monoclinic BaSn2O3 in C2/c, No. 15 / r2SCAN + spin-orbit coupling / undoped Seebeck coefficient (second, 600 K) -898 μV/K